melt-quenched amorphous Si–B–O–N (30.6 at.% Si, 8.1 at.% B, 36.7 at.% O and 24.5 at.% N) / r2SCAN+rVV10 (remark: a learned potential made the glass) / mean Z*_B 2.10 e / mean Z*_N -2.11 e / mean Z*_O -1.81 e / mean Z*_Si 3.29 e
melt-quenched amorphous Si–Zr–O–N (29.1 at.% Si, 6 at.% Zr, 54.5 at.% O and 10.4 at.% N) / r2SCAN+rVV10 (remark: a learned potential made the glass) / mean Z*_N -2.17 e / mean Z*_O -1.82 e / mean Z*_Si 3.30 e / mean Z*_Zr 4.34 e
melt-quenched amorphous GaGeSe (atomic ratio Ga:Ge:Se = 17:23:60) / r2SCAN+rVV10 (remark: a learned potential made the glass) / mean Z*_Ga 2.47 e / mean Z*_Ge 2.37 e / mean Z*_Se -1.61 e
melt-quenched amorphous Si–La–O–N (26.3 at.% Si, 15.4 at.% La, 23.3 at.% O and 35 at.% N) / r2SCAN+rVV10 (remark: a learned potential made the glass) / mean Z*_La 4.03 e / mean Z*_N -2.63 e / mean Z*_O -2.27 e / mean Z*_Si 3.15 e
melt-quenched amorphous Ta–Al–Zr–Hf–O (13.9 at.% Ta, 7.4 at.% Al, 5.8 at.% Zr, 5.2 at.% Hf and 67.7 at.% O) / r2SCAN+rVV10 (remark: a learned potential made the glass) / mean Z*_Al 3.12 e / mean Z*_Hf 4.97 e / mean Z*_O -2.34 e / mean Z*_Ta 5.70 e / mean Z*_Zr 5.14 e
melt-quenched amorphous Al–Si–Hf–O–N (23.6 at.% Al, 10.9 at.% Si, 7.6 at.% Hf, 29 at.% O and 29 at.% N) / r2SCAN+rVV10 (remark: a learned potential made the glass) / mean Z*_Al 2.79 e / mean Z*_Hf 4.44 e / mean Z*_N -2.49 e / mean Z*_O -2.14 e / mean Z*_Si 3.21 e
melt-quenched amorphous Si–B–Ti–O (20.7 at.% Si, 10.9 at.% B, 3.5 at.% Ti and 64.9 at.% O) / r2SCAN+rVV10 (remark: a learned potential made the glass; the cells have voids) / mean Z*_B 2.26 e / mean Z*_O -1.64 e / mean Z*_Si 3.32 e / mean Z*_Ti 3.62 e
melt-quenched amorphous GeSiS (atomic ratio Ge:Si:S = 25:39:36) / r2SCAN+rVV10 (remark: a learned potential made the glass) / mean Z*_Ge 0.48 e / mean Z*_S -1.81 e / mean Z*_Si 1.36 e
melt-quenched amorphous Y–Al–Zr–Hf–O–N (27.9 at.% Y, 4.4 at.% Al, 4 at.% Zr, 3.6 at.% Hf, 52.9 at.% O and 7.2 at.% N) / r2SCAN+rVV10 (remark: a learned potential made the glass) / mean Z*_Al 2.68 e / mean Z*_Hf 4.54 e / mean Z*_N -2.96 e / mean Z*_O -2.43 e / mean Z*_Y 3.71 e / mean Z*_Zr 4.52 e
melt-quenched amorphous Na–O–Si (22.6 at.% Na, 55.4 at.% O and 22 at.% Si) / r2SCAN+rVV10 (remark: a learned potential made the glass) / mean Z*_Na 1.06 e / mean Z*_O -1.59 e / mean Z*_Si 2.90 e
melt-quenched amorphous Si–K–Ge–O (19.6 at.% Si, 11.8 at.% K, 7.8 at.% Ge and 60.8 at.% O) / r2SCAN+rVV10 (remark: a learned potential made the glass; the cells have voids) / mean Z*_Ge 3.01 e / mean Z*_K 1.18 e / mean Z*_O -1.61 e / mean Z*_Si 3.07 e
melt-quenched amorphous GeAsSe (atomic ratio Ge:As:Se = 31:14:55) / r2SCAN+rVV10 (remark: a learned potential made the glass) / mean Z*_As 0.70 e / mean Z*_Ge 2.19 e / mean Z*_Se -1.43 e
melt-quenched amorphous B–Na–Si–Zn–O (24.4 at.% B, 7.6 at.% Na, 7.6 at.% Si, 2.5 at.% Zn and 58 at.% O) / r2SCAN+rVV10 (remark: a learned potential made the glass) / mean Z*_B 2.17 e / mean Z*_Na 1.10 e / mean Z*_O -1.56 e / mean Z*_Si 3.15 e / mean Z*_Zn 1.98 e
amorphous In59Sn31Zn10 oxide / r2SCAN+rVV10 (remark: a learned potential made the glass) / mean Z*_In 3.29 e / mean Z*_O -2.12 e / mean Z*_Sn 4.01 e / mean Z*_Zn 2.17 e
amorphous Ti60Al40 oxide / r2SCAN+rVV10 (remark: a learned potential made the glass) / mean Z*_Al 3.18 e / mean Z*_O -2.29 e / mean Z*_Ti 4.76 e
melt-quenched amorphous Si–Y–B–O (20.1 at.% Si, 11.2 at.% Y, 4.7 at.% B and 64 at.% O) / r2SCAN+rVV10 (remark: a learned potential made the glass) / mean Z*_B 2.28 e / mean Z*_O -1.82 e / mean Z*_Si 3.27 e / mean Z*_Y 3.62 e